Calculated properties

At the r²SCAN+U level, cubic Rb2UTaO6 [Fm-3m] shows a net magnetic moment μ of 0.00 Bohr magnetons per atom.
According to r²SCAN, LaPdPt2Ga2 [P-3m1] has a Pd quadrupolar coupling constant C_Q (absolute value) of 17.9 MHz, a highest NQR transition frequency for Pd of 5.37 MHz, a principal EFG component V_zz at the Ga site of 8.44 ×10²¹ V/m², an EFG asymmetry parameter η at the Ga site of 0.00, a Ga quadrupolar coupling constant C_Q (absolute value) of 34.9 MHz and a highest NQR transition frequency for Ga of 17.4 MHz.
According to r²SCAN, orthorhombic Sc2Ag [Pnma] has a real part of the relative permittivity at 633 nm of -0.84 and an imaginary relative permittivity (2nk) at 633 nm of 13.
According to r²SCAN, orthorhombic SrAg2InGe [Imm2] has a mean atoms-in-molecules (AIM) charge on Sr of 1.42 e, a mean atoms-in-molecules (AIM) charge on Ag of -0.43 e, a mean atoms-in-molecules (AIM) charge on In of 0.18 e and a mean atoms-in-molecules (AIM) charge on Ge of -0.74 e.
According to r²SCAN, hexagonal YbCuGe [P6_3/mmc] has an absolute local spin moment on Yb including SOC of 0.23 μ_B.
At the r²SCAN level, orthorhombic Ba3Al2 [Cmmm] shows a shear modulus of elasticity of 10.4 GPa, a tensile modulus of 26.1 GPa, a Poisson's ratio ν of 0.26, a mass density of 3.55 g/cm^3, a bulk modulus B of 17.7 GPa and a universal anisotropic index of 1.4.
At the r²SCAN+rVV10 level, La3GaSe6 [Cmc21] shows an average Bader volume of La of 22.2 Å3, an average Bader volume of Ga of 15.1 Å3 and an average Bader volume of Se of 35.1 Å3.
At the r²SCAN level, triclinic Na2Cu5Si4O14 [P-1] shows a VB1–VB2 splitting in the spin channel of the VBM of 0.01 eV.